First-principles data

Sn6GeSi5 in P1 was studied in PBE, where its computed E_gap (HOMO-LUMO) equals 0.000 eV.

Within PBEsol, RbCsPtI6 in F-43m is found to have a lattice constant a of 11.22 angstrom.

ScYO3 in Cm was studied in LDA (remark: doubtful), where its harmonic average of the effective mass of holes over crystal directions equals 1.332 m_0.

FeMnSSe(11-20) surface in R3m (5.2 Å slab) was studied in HSE06, where its highest spin magnetic moment among all atomic sites equals 4.014 Bohr magnetons.

Within PBE, InAlPSb(11-20) surface in P3m1 (4.3 Å slab) is found to have an ionization potential of 5.27 eV.

Cd2Zn5O7 in R3m was studied in r²SCAN, where its computed width of the largest electronic gap close to E_F equals 0.321 eV and its computed E_gap (HOMO-LUMO) equals 0.321 eV.

Within PBE, Cs_K in potassium hexafluoroplatinate(IV) in P-3m1 (1 of 12 replaced) is found to have a substitution energy E_sub of 0.07 eV.

Within PBE, WMo2(10-10) surface in P-3m1 (11.5 Å slab) is found to have a DOS within ~0.2 eV of E_F of 0.677 states/eV per atom.